Formula & Case & Method & Remark & Absolute IR intensity A per cell (E ∥ surface, both directions summed) [km/mol] \\
\hline
SiO$_{2}$(101) (α-cristobalite, 4.9 single silanols/nm²) & band of the O-H stretch of weakly hydrogen-bonded OH bonded to Hf and Si (one mode per cell) at the reacting site after the step O-HfCl3* + tBuOH → O-HfCl2(OtBu)* + HCl (earlier: HfCl4 binds at O-H and loses Cl as HCl), cell area 1.6 nm² & DFT-PBEsol & not checked against measurements; the product may have lower forms; rough, from few k-points & 440 \\